DFT results

## BLa3O9W [P63, hexagonal]
r²SCAN results
remark: signs depend on the cell's orientation
Pockels coefficient (r33): 3.00 pm/V
Pockels coefficient (r13): -0.38 pm/V
Pockels coefficient (r51): -0.25 pm/V
Pockels coefficient (r41): 0.14 pm/V

## Cd2SSe [I-42d, tetragonal]
r2SCAN and r2SCAN+rVV10 results
remark: signs depend on the cell's orientation
Pockels coefficient (r41): 3.52 pm/V
Pockels coefficient (r63): 3.50 pm/V

## IrSi3As2 [P1]
r²SCAN results
remark: signs depend on the cell's orientation
Pockels coefficient (r33): 3.24 pm/V
Pockels coefficient (r31): 1.54 pm/V
Pockels coefficient (r53): 1.41 pm/V
Pockels coefficient (r21): 0.48 pm/V
Pockels coefficient (r11): 0.38 pm/V
Pockels coefficient (r23): 0.36 pm/V

## La3AuSnS7 [P63]
r²SCAN results
remark: signs depend on the cell's orientation
Pockels coefficient (r33): 0.93 pm/V
Pockels coefficient (r51): 0.71 pm/V
Pockels coefficient (r41): -0.21 pm/V
Pockels coefficient (r13): -0.11 pm/V

## GaO6SbZr [P42nm, tetragonal]
r²SCAN results
remark: signs depend on the cell's orientation
Pockels coefficient (r33): -0.93 pm/V
Pockels coefficient (r13): 0.10 pm/V
Pockels coefficient (r51): 0.01 pm/V

## CuNd3S7Sn [P63, hexagonal]
r²SCAN results
remark: signs depend on the cell's orientation
Pockels coefficient (r33): 1.97 pm/V
Pockels coefficient (r13): -1.02 pm/V
Pockels coefficient (r51): -0.52 pm/V
Pockels coefficient (r41): -0.08 pm/V

## Ag2AsPSe4 [P1, triclinic]
r2SCAN and r2SCAN+rVV10 results
remark: signs depend on the cell's orientation
Pockels coefficient (r23): -0.99 pm/V
Pockels coefficient (r21): 0.56 pm/V
Pockels coefficient (r62): -0.47 pm/V
Pockels coefficient (r13): 0.38 pm/V
Pockels coefficient (r12): -0.28 pm/V
Pockels coefficient (r42): 0.13 pm/V

## CsFO7P2Si [P21, monoclinic]
r²SCAN results
remark: signs depend on the cell's orientation
Pockels coefficient (r22): -1.73 pm/V
Pockels coefficient (r43): 0.87 pm/V
Pockels coefficient (r61): 0.66 pm/V
Pockels coefficient (r32): 0.65 pm/V
Pockels coefficient (r12): 0.33 pm/V
Pockels coefficient (r63): 0.10 pm/V

## BaGe2HfO7 [C2, monoclinic]
r²SCAN results
remark: signs depend on the cell's orientation
Pockels coefficient (r22): 0.10 pm/V
Pockels coefficient (r63): 0.02 pm/V

## ZnBe2S3 [Fdd2]
r²SCAN results
remark: signs depend on the cell's orientation
Pockels coefficient (r13): 0.50 pm/V
Pockels coefficient (r23): -0.48 pm/V
Pockels coefficient (r42): -0.45 pm/V
Pockels coefficient (r51): 0.40 pm/V
Pockels coefficient (r33): -0.04 pm/V

## sulvanite Cu3NbSe4 [P-43m, cubic]
r²SCAN results
remark: signs depend on the cell's orientation
Pockels coefficient (r41): 0.80 pm/V

## MgO6WZn2 [R3, rhombohedral]
r²SCAN results
remark: signs depend on the cell's orientation
Pockels coefficient (r33): -13.9 pm/V
Pockels coefficient (r51): -2.99 pm/V
Pockels coefficient (r13): -2.51 pm/V
Pockels coefficient (r41): -0.79 pm/V
Pockels coefficient (r22): 0.61 pm/V
Pockels coefficient (r11): -0.34 pm/V